Task: estimate the HSE06 hybrid DFT result for ordered Mg0.75Hg0.25Te0.75Se0.25 [R3m, #160].
Answer: incompressibility 39 GPa

Task: estimate the HSE06 hybrid DFT result for Ti2Ir2Sn [P4/mbm].
Answer: mean density of states in a window of roughly ±0.4 eV centred on EF 0.237 states/eV per atom

Task: estimate the HISS result for IrPd3As8 [R-3, #148].
Answer: calculated energy gap 0.0 eV

Q: What does HSE06 hybrid DFT give for a Ti dopant on a Fe site (12-fold site) in ε-Fe5Al8 (substituted fraction x = 1/10)?
A: The substitution energy E_sub is -1.1 eV.

Q: What does HSE06 hybrid DFT give for SnHg3Se4 [I-42m, #121]?
A: The conduction-band effective mass is 0.25 m₀.

Q: What does HSE12s give for an Ag dopant on a Mg site in Mg2In3MnS8 [R-3m, #166] (substituted fraction x = 1/4)?
A: The mean density of states in a window of roughly ±0.4 eV centred on EF is 0.129 states/eV per atom, the spin polarisation of the electronic states near the Fermi level is 80.81 %, the net μ_spin per cell is 7 Bohr magnetons and the largest on-site spin moment is 4.376 Bohr magnetons.

Q: What does r²SCAN+D3(BJ)+SOC give for NaSr3Sb2H(100) surface [Immm, #71] (11.8 Å thick)?
A: The workfunction is 3.2 eV.

Task: estimate the DFT-LDA result for a Bi dopant on a Sn site in Y3RhPd2Sn3 [P31m, #157] (substituted fraction x = 1/9).
Answer: mean density of states in a window of roughly ±0.4 eV centred on EF 0.494 states/eV per atom

Task: estimate the r2SCAN meta-GGA result for a neutral Fe-on-Ta antisite in Ba2FeTaO6 [Fm-3m, #225] (40-atom supercell, elemental reference states) (remark: not the ground state).
Answer: formation enthalpy 7.4 eV

Task: estimate the HSE06 hybrid DFT result for a Ga dopant on a Sn site in Ti3Sn [Pm-3m, #221] (substituted fraction x = 1/8).
Answer: substitution energy E_sub 0.1 eV

Task: estimate the MACE-MPA-0 (machine-learned potential) result for SrBi2HfS4O2 [P1, #1].
Answer: cell volume per atom 24 Å^3/atom

Task: estimate the GAM result for a neutral Cu vacancy (13-fold site) in Au4Cu3 [I4/mmm, #139] (35-atom supercell, Cu-rich conditions) (remark: doubtful: it includes the strain energy of another functional's geometry).
Answer: formation enthalpy 0.7 eV